Simulation summary

| Crystal | Space group | Method | Result |
|---|---|---|---|
| Ir7W | Fm-3m, cubic | r²SCAN | elastic constant (C11) 632 GPa; elastic constant (C12) 249 GPa; elastic constant (C44) 285 GPa |
| AuCaAs | P6_3/mmc, hexagonal | r²SCAN | shear modulus 32.2 GPa; Young's modulus 83.6 GPa; Poisson ratio 0.30; density 7.72 g/cm³; hydrostatic bulk modulus 62.5 GPa; universal anisotropy index 0.77 |
| C13H14BrCuN3O6 | P-1, triclinic | r²SCAN+rVV10 | mean Bader basin volume (N) 10.3 Å³; mean Bader basin volume (H) 4.8 Å³; mean Bader basin volume (Cu) 11.1 Å³; mean Bader basin volume (C) 9.7 Å³; mean Bader basin volume (O) 16.1 Å³; mean Bader basin volume (Br) 35.1 Å³ |
| UCsSeS | R3m, rhombohedral | r²SCAN+rVV10 | site moments (U) 2.57 μB; site moments (Se) -0.04 μB |
| Sr4Ca4Mg | I4/mmm | r²SCAN | states at the Fermi level 1.27 per eV per atom |
| GaNaSeS | I2_12_12_1, orthorhombic | HSE06 | calculated least direct gap 3.29 eV; calculated band gap with spin-orbit coupling 3.27 eV |
| Zn7CuNi4 | P-1, triclinic | r²SCAN | mean Bader basin volume (Ni) 12.4 Å³; mean Bader basin volume (Cu) 12.5 Å³; mean Bader basin volume (Zn) 11.9 Å³ |
| Fr2(OH)Br | P21/m | r²SCAN+rVV10 | energy above hull 24 meV/atom; density 5.75 g/cm³; formation energy with spin-orbit coupling -1.621 eV/atom |
| NbMnPd2 | P4/mmm | r²SCAN | mean Bader charge (Nb) 1.10 e; mean Bader charge (Mn) 0.48 e; mean Bader charge (Pd) -0.79 e |
| Co2AgLiF8 | Cmmm, orthorhombic | r²SCAN+U | field gradient Vzz (Li) -0.084 ×10²¹ V/m²; field gradient's asymmetry (Li) 0.00; quadrupole coupling size (Li) 0.081 MHz; highest NQR line (Li) 0.041 MHz; field gradient Vzz (Ag) -6.44 ×10²¹ V/m²; field gradient's asymmetry (Ag) 0.55 |
| Al4ZnPd2 | P4/mmm, tetragonal | r²SCAN | plasma frequency 6.74 eV; rms Fermi velocity 10.7 ×10⁵ m/s; resistivity times mean free path 12.4 ×10⁻¹⁶ Ω m²; lowest plasma frequency 6.30 eV; highest plasma frequency 6.95 eV; resistivity times mean free path along best axis 11.6 ×10⁻¹⁶ Ω m² |
| AuPdScY | F-43m, cubic | r²SCAN | electrons per atom (filled shells, Au 5d) 9.6; band centre from the Fermi level (filled shells, Au 5d) -5.31 eV |